DFT results

Crystal & Symmetry & Case & Functional & Remark & Conduction-band effective mass [m_0] \\
\hline
CdHgPb3Se5 & Imm2 & - & r2SCAN & doubtful & 0.52 \\
InAlN2 & Cm & +1.5% uniaxial strain along [100] & RPBE & - & 0.15 \\
InAlP2 & R3m & +2% biaxial strain in the (0001) plane & r2SCAN & doubtful & 0.14 \\
Rb4Pd3Ni3S8 & C2 & +2% biaxial strain in the (001) plane & PBE & doubtful & 1.08 \\
ScInN2 & Cm & -3.6% uniaxial strain along [100], other dimensions held & PBE & doubtful & 0.35 \\
KO3Br & R3m & - & PBEsol & - & 0.65 \\
Si5GeN8 & Pm & -2.4% biaxial strain in the (100) plane & AM05 & - & 0.82 \\
Al6P2As3Sb & Cm & - & PBE & - & 0.18 \\